| compound | space group | system | theory | mean nearest-neighbor separation [angstrom] | vertical distance between the film's topmost and bottommost nuclei [angstrom] | min. internuclear distance [angstrom] |
|---|---|---|---|---|---|---|
| Ge2N2O | #36 | (010) slab, t_film = 5.8 Å | PBEsol | 1.760 | 4.329 | 1.726 |